Calculated properties

At the rev-vdW-DF2//r2SCAN+rVV10 level, the etch step (*O)2SiF2 + CF3(g) → (*O)SiF2(CF3) + *O• (CF3• breaking the Si-O back bond, from the Si side; once the site has reacted with 1 HF) on α-cristobalite SiO2(101) with a surface F concentration of 4.9 × 10¹⁴ atoms/cm² (1.63 nm² cell) (remark: not checked against measurements) shows an adsorption energy ΔE_ads of the unreacted species (more negative = more strongly bound) of -0.16 eV and a ΔE (separated reactants → product) of 2.05 eV.

According to HSE06-D3(BJ)//r2SCAN+rVV10, the reaction TaCl5 → TaCl4* + Cl* (dissociative adsorption) on unpassivated Si(100) with a p(2×2) buckled-dimer reconstruction (1.18 nm² cell) (remark: not checked against measurements) has a binding energy of the reactant to the surface (negative if bound) of -1.55 eV and an E_product − E_separated reactants at the lowest-energy site found of -2.80 eV.

At the r2SCAN+rVV10 level, the etch step (*N)2SiF2 + HF(g) → (*N)SiF3 + *NH (HF breaking the Si-N back bond, with a neighbouring group of the surface as the proton's relay; once the site has reacted with 1 HF) on a-Si3N4 surface model with 4.3 NH2 sites and 4.3 NH sites per nm² (at the Si that starts bonded to F at 1.59, F at 1.61, N at 1.73 and N at 1.75 Å, whose 1.73 Å bond breaks, 1.16 nm² cell) (remark: not checked against measurements; a proton is already shared or passed in the adsorbed state; one patch of a glass that a learned potential made; one site of one small amorphous model; the surface is metastable, as it has a lower form) shows an adsorption energy ΔE_ads of the unreacted species (more negative = more strongly bound) of -0.74 eV.

According to RPBE//r2SCAN+rVV10, the reaction H2 → H* + H* (dissociative adsorption) on adsorbate-free Ge(100) reconstructed p(2×2) with buckled dimers (1.28 nm² cell) (remark: not checked against measurements) has an E_ads of the unreacted molecule (negative = bound) of 0.03 eV, a reaction energy ΔE, separated reactants → product of -0.50 eV and a best-site reaction energy, separated reactants to product (best of the sites found) of -0.69 eV.